Simulation summary

Compound & Symmetry & Case & Theory & Remark & Result & lab value \\
\hline
In2Ga3As5 & Cm & - & PBEsol & - & calculated bandgap 0.00 eV & Ga0.6In0.4As (alloy, F-43m): band gap = 0.9 eV (polycrystal, direct, n-type, extrapolated to 0 K, optical absorption) \\
cadmium tin phosphide chalcopyrite & - & - & PBE & - & modulus of rigidity (Hill average) 28.93 GPa; Young's modulus E in the Hill approximation 74.27 GPa; elastic stiffness c11 82.60 GPa; elastic stiffness c12 44.18 GPa; elastic stiffness c13 44.96 GPa; elastic stiffness c33 81.12 GPa & - \\
FeNi & - & (101) surface slab, thickness t ≈ 10 Å & PBEsol & - & DOS near E$_F$ (about ±0.2 eV) 0.884 states/eV per atom; spin polarization ratio near the Fermi energy -56.34 %; largest atomic spin magnetic moment 2.728 μ_B & - \\
Si$_3$C (11$\bar{2}$0) surface & R3m, rhombohedral & 3.4 Å thick film & LDA & - & calculated E$_g$ (direct) 1.033 eV & - \\
Hf4NbN5 & R-3m & - & r²SCAN & - & DOS near E$_F$ (about ±0.4 eV) 0.299 states/eV per atom & - \\
GaInSc$_3$N$_5$ & R3m, rhombohedral & - & LDA & - & B$_0$ 223 GPa & - \\
trigonal tellurium (0001) surface & P3$_1$21, trigonal & 15.9 Å thick film & LDA & - & work function φ 4.90 eV & Te (P3121): work function = 4.7 eV (polycrystal, preferred literature value) \\
SnZn$_2$SiN$_4$ & Pc, monoclinic & - & PBEsol & - & ΔE$_f$ -0.46 eV/atom & - \\
MoNbSe$_4$ & Pmma, orthorhombic & ultrathin sheet, thickness 1 layer & LDA & doubtful: it includes the strain energy of another functional's geometry & ΔE$_f$ -0.71 eV/atom & - \\
magnesium oxide (110) surface & - & 6.0 Å thick film & PBEsol & doubtful: it includes the strain energy of another functional's geometry & surface energy σ 2.31 J m-2 & MgO (Fm-3m): mean surface energy = 1.15 J/m² (surface enthalpy, heat of solution) \\
Mo$_2$Nb$_2$Ge$_3$Si$_5$ & Amm2, orthorhombic & neutral missing Si atom (VSi) (next to 1 Ge, 3 Mo, 2 Nb and 4 Si), 36 atoms per supercell, pure elements as reference & PBEsol & - & formation energy 3.38 eV & - \\
L12 Fe$_3$Pt (111) surface & - & 8.6 Å thick film & PBEsol & - & work function φ 4.78 eV & - \\
WPt2 & Immm & neutral Pt vacancy, 27-atom cell & PBE & - & DOS near E$_F$ (about ±0.4 eV) 0.552 states/eV per atom & - \\
Y$_2$Sc$_3$N$_5$ (110) surface & I4/mmm, tetragonal & 4.7 Å thick film & PBE & - & ionisation energy 3.02 eV & - \\
ZnCd$_3$SeTe$_3$ & R3m, rhombohedral & neutral Cd on the Zn site (CdZn), 32 atoms per supercell, pure elements as reference & vdW-DF-cx & doubtful: it includes the strain energy of another functional's geometry & formation energy -0.02 eV & - \\
Nb$_5$TaZr$_2$N$_5$ & Pmm2, orthorhombic & neutral missing N atom (VN) (site 4 of 5), supercell of 26 atoms & PBEsol & - & DOS near E$_F$ (about ±0.4 eV) 0.606 states/eV per atom & - \\